Formula  Case  Theory  Remark  Result
amorphous Al2SiO5  Al-site Ge (Ge_Al)  HSE06  this method missed its lab check; a learned potential made the glass; HSE06 spreads holes too much in silica; only 3 of 6 sites gave a value  standard deviation over sites of the vertical level above valence band (charge +1 to 0) 0.16 eV
amorphous WO3  interstitial O  HSE06  this method missed its lab check; a learned potential made the glass  standard deviation over sites of the vertical level above valence band (charge 0 to +1) 0.25 eV; standard deviation over sites of the vertical level above valence band (charge -1 to -2) 0.49 eV
amorphous AlN  interstitial B  HSE06  this method missed its lab check in oxides; a learned potential made the glass  standard deviation over sites of the vertical level above valence band (charge +2 to +3) 0.39 eV; standard deviation over sites of the vertical level above valence band (charge +2 to +1) 0.31 eV
amorphous InGaZnO4  In-site Fe (Fe_In)  HSE06  this method missed its lab check; a learned potential made the glass; only 3 of 6 sites gave a value  standard deviation over sites of the vertical level above valence band (charge 0 to +1) 0.14 eV